DFT results

Calculations on a neutral Mg atom on Al's site in clean AlAs (110) (1.36 nm² surface cell) with HSE06-D3(BJ)//r2SCAN+rVV10 (remark: r2SCAN+rVV10 missed its lab check; its electronic state is in doubt; may include the trapping of the dopant's carrier) yield a segregation energy from the sixth atomic layer to the top atomic layer (negative if favourable) of -0.85 eV, a segregation energy from the sixth atomic layer to the second atomic layer (negative if favourable) of -0.33 eV, a segregation energy from the sixth atomic layer to the third atomic layer (negative if favourable) of -0.06 eV and a segregation energy from the sixth atomic layer to the fourth atomic layer (negative if favourable) of -0.02 eV. Calculations on near-surface diffusion of O deeper into Ni/Si-terminated NiSi(010) (b < a < c setting, least strongly bound atom of a 5.2 nm⁻² O adlayer (3/cell), the rest staying adsorbed, lowest-energy site ≤ 2.15 Å deep → lowest-energy site 2.15–4.3 Å deep) with r2SCAN+rVV10 on rescaled rev-vdW-DF2 geometries (remark: not checked against measurements; a whole plane shifted sideways, so it may depend on the slab's size; metastable, as a structure with a displaced host atom lies lower; the saddle leads to a state with a displaced host atom; not the effective barrier, as the route passes a lower minimum that would trap the atom) yield an energy of the saddle point relative to the starting site (without zero-point energy) of 1.92 eV. With HSE06 hybrid DFT, we obtain for a silicon atom occupying a hafnium lattice site adjacent to an oxygen vacancy defect in ferroelectric orthorhombic hafnium(IV) oxide (charge +1, spin 1/2, on the O site with 4 Hf at a mean 2.18 Å, about C1 symmetry, nucleus: Si with 5 O at 1.74 to 1.86 Å, part of the defect, 3.77 Å from the atom with the most spin) (remark: the electron may be partly the host's own; the isotropic part lacks core polarization) a principal ²⁹Si hyperfine value (smallest in size) of -6.43 MHz, a principal ²⁹Si hyperfine value (middle in size) of -6.50 MHz and a principal ²⁹Si hyperfine value (largest in size) of -7.62 MHz. Calculations on the band of the antisymmetric C-H stretch of CH3 bonded to Si (6 modes per cell) at the reacting site before the step O-SiMe3* + SiCl4 → O-SiCl3* + SiMe3Cl (earlier: SiMe3(NMe2) binds at O-H and loses NMe2 as HNMe2) on α-cristobalite SiO2(101) with 4.9 single silanols per nm² (1.6 nm² cell) with DFT (PBEsol) (remark: not checked against measurements) yield an infrared intensity (per cell, field normal to the surface) of 7.8 km/mol. With HSE06 hybrid DFT, we obtain for N on O's site near the interface of SiO2 on the polar faces of GaN (2.3 Å into the amorphous SiO2 from interface 1, the Ga face, (0001), of GaN against SiO2, at a site bonded to 2 Si) (remark: one site in one model; this method missed its lab check) an isotropic N-14 hyperfine coupling of the atom with the most spin (charge state +1) of 26.7 MHz. Calculations on an O atom (bonded to 2 Ga and 1 Zn; to 3 Ga and 1 Zn without the defect; 1.94 Å from the defect) at an O vacancy (charge +2; the missing O was bonded to 2 Ga and 1 Zn; nearest metals Zn at 1.7 Å, Ga at 2.2 Å, Ga at 2.6 Å, Ga at 3.1 Å and Zn at 3.1 Å) in gallium zinc oxide (amorphous, 2 Ga per 1 Zn) with HSE06 on r2SCAN geometries (remark: such values missed their lab check; a learned potential made the glass; includes a lasting rearrangement of the glass) yield a quadrupole coupling C_Q of ¹⁷O of 4.67 MHz. With r2SCAN+rVV10, we obtain for a lone Co ad-atom on Ru(10-10) (remark: this method missed its lab check on metal adatoms; the slab's magnetism may be an artefact) an adsorption energy from the free atom (negative if bound) of -4.466 eV. With harmonic free energies on optB88-vdW//rev-vdW-DF2, we obtain for atomic nitrogen overlayer on the iridium (100) surface (surface cell area 1.19 nm²) (remark: rough, and ignores reactions) an equilibrium coverage (200 °C, under 10 Pa of N2) of 0.0 per nm², an equilibrium coverage (300 °C, under 10 Pa of N2) of 0.0 per nm² and an equilibrium coverage (400 °C, under 10 Pa of N2) of 0.0 per nm².